Calculated properties

crystal; space group; method; isochoric specific heat at 298 K [J/(g K)]
CoGa(BO3)2; R-3; r²SCAN+U; 0.589
Li2FeSiO4 (lithium iron orthosilicate); Pmn21; r²SCAN+U; 0.839
Mg2SnSiN4; I-42m; r²SCAN; 0.527
La2P3N7; C2/c; r²SCAN; 0.395
strontium calcium titanium sulfide Sr3Ca3TiS8; R-3m; r²SCAN+rVV10; 0.503
Mg2TeSe; R3m; r²SCAN+rVV10; 0.363
LaVO4 (lanthanum orthovanadate); I41/a; r²SCAN; 0.446
barium titanium fluoride BaTiF5; C2/c; r²SCAN+U; 0.543
C2H4N8O2Zn; C2/c; r²SCAN+rVV10; 0.840
Sr2SiO3Cl2; I4/m; r²SCAN; 0.494
CuAlP2S6; R3; r²SCAN+rVV10; 0.607
Sr2CuCrO3S; P4/nmm; r²SCAN; 0.460